{"formula": "Mg4STe2Se", "sg": "Pm", "xc": "TM", "energy of mixing from Mg4STe3 and Mg4SSe3 in the Amm2 structure [meV/atom]": 16.33}